PET-OMAD-S (machine-learned potential) run on trigonal TaSiC2 (P3m1) finished: G_VRH = 82.40 GPa, polycrystalline Young's modulus (Hill) = 218.3 GPa, single-crystal elastic constant C11 = 353.3 GPa, single-crystal elastic constant C12 = 114.4 GPa, single-crystal elastic constant C13 = 139.5 GPa, single-crystal elastic constant C33 = 380.9 GPa
PBE run on (11-20)-oriented rhombohedral ZnSiBi2 surface (R3m), 9.0 Å film finished: mean nearest-neighbor separation = 2.683 angstrom, film thickness (nucleus to nucleus) = 7.921 angstrom, shortest nearest-neighbor distance = 2.606 angstrom
r²SCAN+SOC run on SnGe (P63/mmc), (10-10) surface, 10.1 Å film (remark: doubtful: it includes the strain energy of another functional's geometry) finished: surface energy per unit area = 0.43 J m-2
HSE06@PBE run on (11-20)-oriented trigonal RbKGeF6 surface (P3m1), 11.7 Å film finished: calculated energy band gap = 7.60 eV
HSE06@PBE run on Hf3Ge3N8 (Imm2) finished: calculated widest gap in the density of states around EF = 1.958 eV, calculated E_LUMO − E_HOMO = 1.958 eV
r²SCAN run on monoclinic TiGe3Si2N8 (Pm), nitrogen-site sulfur (S_N) (site 2 of 8), 1 in 24 finished: total magnetization of the cell = 1 Bohr magnetons, maximum local spin moment = 0.325 Bohr magnetons
PBEsol run on monoclinic FeVSi2 (P21) finished: lattice constant a = 4.554 angstrom, lattice parameter b = 4.545 angstrom, lattice parameter c = 4.569 angstrom, volumetric mass density = 5.724 g/cm3, mean nearest-neighbor separation = 2.303 angstrom, β angle of the conventional unit cell = 91.61 °
optB86b-vdW run on NiPSe3, sheet (remark: not the ground state) finished: mean density of states in a window of roughly ±0.4 eV centred on EF = 0.516 states/eV per atom, spin polarization around the Fermi energy = 1.90 %, maximum local spin moment = 0.898 Bohr magnetons
PBEsol run on trigonal Cs3SbAsI9 (P3m1) finished: formation energy = -1.25 eV per atom
TPSS run on tetragonal CoAu (P4/mmm) finished: magnetic moment per atom = 0.93 μB/atom
LDA run on monoclinic TaNbN2 (Pm), neutral nitrogen vacancy (V_N) (next to 5 Ta), 24-atom cell finished: mean density of states in a window of roughly ±0.4 eV centred on EF = 0.246 states/eV per atom
PBE run on orthorhombic Si4SnGe3 (Fmm2) finished: incompressibility = 68 GPa
MACE-MPA-0 (machine-learned potential) run on monteponite (CdO), neutral cadmium vacancy (V_Cd), 32-atom cell, Cd-rich finished: energy of formation = 3.04 eV
LDA run on tetragonal AgSrN (P42/mmc), nitrogen-site carbon (C_N), 1 in 8 (remark: doubtful: the k-mesh, or the interpolation on it, may be too coarse) finished: total magnetization of the cell = 0.323 Bohr magnetons, maximum local spin moment = 0.143 Bohr magnetons
PBEsol run on Y2CaSe4 (Fd-3m) finished: formation energy = -1.88 eV per atom
r²SCAN run on trigonal La10Sn6ICl (P-31m) finished: V/N = 32.1 Å3/atom